DFT results

| Compound | Space group | Theory | Net moment [μB/atom] |
|---|---|---|---|
| AgNiCoTi | P4mm | r²SCAN | 0.1 |